Computed values

Calculations on Cd replacing In (CdIn) (7-fold site) in Pt3In4 [R-3m] (1 in every 16 substituted) with OFR2 (remark: doubtful: it includes the strain energy of another functional's geometry) yield a substitution energy of 0.44 eV.